DFT results

zinc-blende Si0.5Ge0.5 (F-43m, No. 216) was studied in PET-OMAD-S (machine-learned potential), where its energy relative to the I-4m2 structure equals -205.3 meV/atom.